{"formula": "Co3NiIn12", "sg": "Amm2", "xc": "r2SCAN meta-GGA", "mixing enthalpy with respect to P42/mnm CoIn₃ and P42/mnm NiIn₃ [meV/atom]": 0.698}